| Compound | Symmetry | Theory | Remark | Energy of mixing from La3Pt4Zn4 and La3Pt4Cd4 in the Immm structure [meV/atom] |
|---|---|---|---|---|
| La<sub>3</sub>Pt<sub>4</sub>ZnCd<sub>3</sub> | Cm, #8 | vdW-DF-cx | doubtful: it includes the strain energy of another functional's geometry | 3.587 |